Simulation summary

We ran GGA-PBEsol on gamma titanium aluminide (at 5 GPa) and found that its change in volume is -3.767 %.
When KLiTe in P4/nmm (at 2 GPa) is calculated with GGA-PBEsol, the change in volume is -7.501 %.
When gamma-CuTi-type ZrAg (at 9 GPa) is calculated with GGA-PBEsol, the change in volume is -6.207 %.
We ran GGA-PBEsol on LuAuGe in P63mc (at 4 GPa) and found that its change in volume is -3.417 %.
We ran GGA-PBEsol on NaAlSi in P4/nmm (at 6 GPa) and found that its change in volume is -10.44 %.
When KNa2CuO2 in I4mm (at 4 GPa) is calculated with r²SCAN, the change in volume is -10.07 %.
We ran GGA-PBEsol on rosiaite-type lead metaantimonate (at 3 GPa) and found that its change in volume is -3.047 %.
We ran GGA-PBEsol on alpha-B in R-3m (at 7.5 GPa) and found that its change in volume is -3.162 %.
We ran GGA-PBEsol on AlBNAs in R3m (at 6 GPa) and found that its change in volume is -3.559 %.
We ran PBE+D3(BJ) on 2H-tin(IV) sulfide in P-3m1 (at 6 GPa) and found that its change in volume is -11.41 %.
We ran GGA-PBEsol on hcp scandium (at 4.5 GPa) and found that its change in volume is -6.702 %.
When Os in P63/mmc (at 6 GPa) is calculated with GGA-PBEsol, the change in volume is -1.335 %.
When epsilon-zirconium dihydride (at 15 GPa) is calculated with GGA-PBEsol, the change in volume is -8.755 %.
When GaBP2 in P-4m2 (at 1.5 GPa) is calculated with GGA-PBEsol, the change in volume is -1.240 %.
We ran r²SCAN on YGa2 in P6/mmm (at 4 GPa) and found that its change in volume is -4.473 %.